First-principles data

LC-ωPBE-D3(BJ)/SMD//B3LYP-D4 run on the aqueous cleavage of the Si-O bond of SiF3-OSi(OH)F2 (a cluster model of SiO2) by water, 3 further explicit waters, in pure water, associative path (remark: this method missed its lab check) finished: Gibbs energy of the reactant complex relative to the separated reactants (25 °C) = 15.2 kJ/mol, Gibbs energy of the first intermediate relative to the separated reactants (adduct, 25 °C) = -9.7 kJ/mol, Gibbs energy of the second transition state relative to the separated reactants (H transfer, 25 °C) = -6.5 kJ/mol, Gibbs energy of the second intermediate relative to the separated reactants (adduct, 25 °C) = -11.2 kJ/mol, Gibbs energy of the third transition state relative to the separated reactants (Si-O breaks and H transfer, 25 °C) = 18.2 kJ/mol, Gibbs energy of the product complex relative to the separated reactants (25 °C) = 4.0 kJ/mol
rev-vdW-DF2 run on CH3NCH2 adsorbed on Co/Si-terminated CoSi(100) (remark: this method missed its lab check) finished: adsorption energy (negative if bound) = -1.88 eV, formation energy (against CH4(g), NH3(g) and H2(g)) = 1.22 eV
r2SCAN run on amorphous In-Ga-O with In:Ga = 3:1, O atom (bonded to 2 In and 1 Ga; 3.28 Å from the defect) at interstitial H (charge -1; as a hydroxyl; nearest metals In at 2.6 Å, Ga at 2.6 Å, In at 2.8 Å, In at 2.8 Å and In at 3.1 Å) (remark: not checked against measurements; a learned potential made the glass; it may ionize in a larger cell; metals trap two of the electrons, and in HSE06 such forms are almost never as stable as charge +1; includes a lasting rearrangement of the glass; without the cell's charged background, about 0.2 eV higher per unit of positive charge; with the core hole its sign may differ) finished: initial-state O 1s binding-energy shift (relative to its element's mean in the defect-free film) = -0.47 eV, initial-state O 1s binding-energy shift (relative to the same atom without the defect) = -0.23 eV
PBEsol ΔSCF on r²SCAN+rVV10 geometries run on β-Si3N4 (0001) facet functionalized with NH2 at 6.0/nm² and NH at 6.0/nm², Zn atom (bonded to 2 C, and to N of the surface) of intact adsorbed ZnEt2, adsorbed at a surface density of 0.67 × 10¹⁴ per cm² (remark: its lab check passed, but had no case like this; its calibration, in a metal, may not carry over) finished: core-level Zn 2p3/2 binding energy (from the vacuum level of the adsorbate-free surface, calibrated to one measured line) = 1025.32 eV
PBEsol ΔSCF on r²SCAN+rVV10 geometries run on (-111)-oriented monoclinic ZrO2 after surface hydroxylation (4.5 × 10¹⁴ OH/cm² in bridging sites), surface Zr atom (bonded to 6 O, and to Cl of the adsorbate; 1.6 Å below the adsorbate-free surface's top heavy atom) beside reacted Cl2 (split into Cl (on Zr) and ClHO (with OH from the slab, on Zr)), adsorbed at a surface density of 0.75 × 10¹⁴ per cm² (remark: its lab check passed, but had no case like this; other products may be lower; less sure for a transition metal in a compound) finished: core-level Zr 3d5/2 binding-energy shift (relative to the substrate's own line) = -0.28 eV
LDA on r²SCAN geometries run on AlP (F-43m, cubic), intrinsic stacking fault on (111) finished: fault energy = 13.4 mJ/m²
PBE0-D3(BJ) run on the gas-phase reaction Cr(PF3)4 → Cr(PF3)3 + PF3 (remark: this method missed its lab check; a ground state's spin is unsure) finished: bond dissociation enthalpy at 298 K = 120.4 kJ/mol, reaction entropy at 298 K and 1 bar = 233 J/(mol K)
B2GP-PLYP-D3(BJ)//ωB97X-D3(BJ) run on splitting of PtCl(g) into atomic platinum and atomic chlorine (remark: not checked against measurements; a ground state's spin is unsure) finished: bond dissociation energy at 0 K = 3.25 eV
r²SCAN+rVV10 run on clean RuAl(110), C atom (bonded to H, 2 C and Ru; one of 4 alike) of intact adsorbed (benzene)(1,3-cyclohexadiene)ruthenium, adsorbed at a surface density of 1.00 × 10¹⁴ per cm² (remark: partly dissociated, with a bond stretched by over 18%; at best metastable, as a reacted form is lower) finished: bond length C-H = 1.08 Å, shortest bond length C-C = 1.42 Å, longest bond length C-C = 1.44 Å, bond length C-Ru = 2.28 Å, height above the adsorbate-free surface's top heavy atom = 3.2 Å
RPBE ΔSCF on r²SCAN+rVV10 geometries run on adsorbate-free Cu(111), Mg atom (in C5H5Mg; bonded to 5 C, and to 3 Cu of the surface) of reacted MgCp2 (split into C5H5Mg (on Cu) and C5H5 (on Cu)), adsorbed at a surface density of 1.14 × 10¹⁴ per cm² (remark: its lab check passed, but had no case like this; its calibration, in a metal, may not carry over; other products may be lower) finished: core-level Mg 2p3/2 binding energy (from the Fermi level, calibrated to one measured line) = 49.92 eV
harmonic transition-state theory on r²SCAN+rVV10//rev-vdW-DF2 run on Langmuir-Hinshelwood step O* + C5H5* → OH* + cyclo[CCHCHCHCH]* on the (10-15) facet of Ru (remark: the same calculation in rev-vdW-DF2 missed its lab check on barriers) finished: log10 of the forward rate constant in s⁻¹ (200 °C, per site at unit coverages) = -0.8, log10 of the forward rate constant in s⁻¹ (300 °C, per site at unit coverages) = 1.7, log10 of the forward rate constant in s⁻¹ (400 °C, per site at unit coverages) = 3.4, log10 of the backward rate constant in s⁻¹ (300 °C, per site at unit coverages) = 0.7
PBE0-D3(BJ)//ωB97X-D3(BJ) run on gas-phase ion-pair formation e⁻ + Ru(C2Me2)(CO)3 → Ru(C2Me2)(CO)2⁻ + CO⁺ + e⁻, C2Me2: 2-butyne (remark: not checked against measurements) finished: thermochemical threshold energy at 0 K = 14.25 eV
ωB97M-V//ωB97X-D3(BJ) run on gas-phase dissociation Sb(vinyl)2⁻ → Sb(vinyl)⁻ + C2H3 (remark: not checked against measurements) finished: dissociation energy at 0 K = 2.84 eV
rev-vdW-DF2//r²SCAN+rVV10 run on atomic O adsorbed on Si0.5Ge0.5(100), with OH on each dimer's Si and H on its Ge, on alternate sides of the row, adsorbate surface density 0.82 × 10¹⁸ m⁻² (remark: not checked against measurements; one random arrangement of the alloy; a bond of the surface opens) finished: adsorption energy (negative if bound) = -6.78 eV, adsorption energy (against half a free O2 molecule) = -3.70 eV
a collision-limit estimate on ωB97M(2)//PBE0-D3(BJ) run on the gas-phase reaction InMeCl2 → InCl2 + Me (remark: not checked against measurements) finished: log10 of an upper bound on the high-pressure rate constant in s⁻¹ (200 °C) = -11.5, log10 of an upper bound on the high-pressure rate constant in s⁻¹ (300 °C) = -6.3, log10 of an upper bound on the high-pressure rate constant in s⁻¹ (400 °C) = -2.6
r2SCAN run on α-Al2O3 (R-3c, rhombohedral), substitutional magnesium on the aluminum site neighboring a hydrogen interstitial defect, charge 0, C1 symmetry, local vibrational mode: the 2nd highest of 3, a bend or wag of H across its bond to O finished: isotope shift of the harmonic wavenumber (D in place of the defect's H) = -373.8 cm-1, harmonic H/D wavenumber ratio (D in place of the defect's H) = 1.378
a mean-field microkinetic model on r²SCAN+rVV10//rev-vdW-DF2 (worse than guessing on published processes) run on thermal ALD of TiAl on Al-terminated γ-TiAl(110) from Ti(CH3CH(CH3)O)4, then Al(C2H5)3, doses: 10 Pa for 2 s then 100 Pa for 10 s, with 5 s purges (remark: this model missed its lab check; the model has no sink for the precursor's carbon, so any that stays limits growth; saturation is unsure, as dense layers rebuild the surface; the slab's lower magnetic state isn't used; no growth of TiAl, with solid TiC favoured; that may be false, as this functional puts deposition too far uphill; the co-reactant alone keeps depositing its own metal; not yet steady) finished: net Al growth per cycle (400 °C) = 0.016 atoms/nm², net Ti growth per cycle (400 °C) = 0.00 atoms/nm²
ωB97X-D3(BJ) run on gas-phase ligand-exchange reaction MoOCl4 + AlH(CH3)2 → MoH(O)Cl3 + Al(CH3)2Cl finished: Mo-Cl distance (reacting bond in the first reactant) = 2.27 Å, Mo-Cl Mayer bond order (reacting bond in the first reactant) = 1.09, Hirshfeld charge on the Mo in the first reactant = 0.82 e, Al-H distance (reacting bond in the second reactant) = 1.59 Å, Al-H Mayer bond order (reacting bond in the second reactant) = 0.94, Hirshfeld charge on the Al in the second reactant = 0.55 e
PBE0-D3(BJ)//ωB97X-D3(BJ) run on gas-phase dissociative ionization e⁻ + Ta(CH2Ph)Cl4 → TaCl4 + CH2Ph⁺ + 2 e⁻ (remark: not checked against measurements) finished: thermochemical threshold energy at 0 K = 9.26 eV
PBEsol ΔSCF on r²SCAN+rVV10 geometries run on dried a-SiO2 slab with a free OH coverage of 1.4 nm⁻² and strained Si exposed at the surface, F atom (in F3Si; bonded to Si; one of 3 alike) of reacted SiF4 (split into F3Si (on O) and F (on Si)), adsorbed at a surface density of 0.69 × 10¹⁴ per cm² (remark: not checked against measurements; one small patch, and a learned potential made the glass; the surface is metastable, as it has a lower form; other products may be lower) finished: core-level F 1s binding-energy shift (relative to F bonded to Si in gaseous SiF4) = -1.36 eV
r2SCAN run on H interstitial in amorphous InGaZnO4 (cooling rate 270 K/ps) (remark: a learned potential made the glass; not checked against measurements; some of its traps are shallow in r2SCAN, and may ionise in a larger cell) finished: standard deviation over sites of the energy as a hydroxyl beside two trapped electrons less that as a hydride (charge -1) = 0.40 eV
rev-vdW-DF2 run on surface-bound W(CH2)(CH3)5 on silicon-terminated tetragonal WSi2(112) (remark: some starts fell apart, so it may be short-lived) finished: net Bader charge on the adsorbate = -0.70 e, work function change on adsorption (one adsorbate per 1.24 nm²) = -0.18 eV, highest harmonic wavenumber of the adsorbate = 3047 cm-1
r2SCAN run on In-doped wurtzite GaN with In on 16.7% of cation sites, (0001) monodomain film, in-plane biaxial strain +2%, a single quasi-random Ga40In8N48 configuration (remark: the same calculation in r2SCAN+rVV10 missed its lab check) finished: piezoelectric constant d33,f of a clamped film (along its normal) = 3.40 pm/V
r²SCAN-D4/SMD//B3LYP-D4 run on aqueous cleavage of the Si-Sb bond of SiH2(OH)-SbH2 (a cluster model of antimony-doped silicon) by OH⁻, 3 extra explicit H2O, [etchant] = 1 M, associative pathway (remark: this method missed its lab check) finished: Gibbs energy of the reactant complex relative to the separated reactants (25 °C) = -15.7 kJ/mol, Gibbs energy of the first transition state relative to the separated reactants (Si-O forms, 25 °C) = 37.8 kJ/mol, Gibbs energy of the first intermediate relative to the separated reactants (adduct, 25 °C) = 3.6 kJ/mol, Gibbs energy of the second intermediate relative to the separated reactants (with the bond broken and a new group on the center, 25 °C) = -50.3 kJ/mol, Gibbs energy of the third transition state relative to the separated reactants (H transfer, 25 °C) = -31.0 kJ/mol, Gibbs energy of the product complex relative to the separated reactants (25 °C) = -78.4 kJ/mol